Computed values

Formula & Symmetry & Theory & Energy relative to the composition-weighted average of TiS$_2$ and ZrS$_2$ in their Fd$\bar{3}$m forms [meV/atom] \\
\hline
orthorhombic ZrTiS$_4$ (zirconium titanium sulfide) & Imma & DFT-LDA & 15.14 \\